Calculated properties

With harmonic transition-state theory on optB88-vdW//rev-vdW-DF2, we obtain for the surface reaction MoO2I2_ads → MoOI2_ads + O_ads on Mo(321) with 10.8 × 10¹⁴ cm⁻² of preadsorbed H (1.11 nm² cell) (remark: the same calculation in rev-vdW-DF2 missed its lab check on clean surfaces' barriers; the layer rearranges into a higher form than its reference, and a lower one may exist; may be too fast, as any rise to the separated fragments isn't counted) a log10 of the reactive uptake coefficient at 300 °C, excluding site blocking by the layer of 0.0.